Computed values

crystal; case; functional; remark; (+1/-1) CTL below the CBM [eV]
Cl on O's site in amorphous InGaZnO4 of low density (4.75 g/cm³); at an O site originally bonded to Ga at 1.83 Å, Zn at 2.00 Å, In at 2.06 Å; HSE06 (relaxed in HSE06); "a learned potential made the glass; not checked against measurements; one site in one model; the ion has left its site, so it's more like an interstitial near a neutral vacancy"; -0.20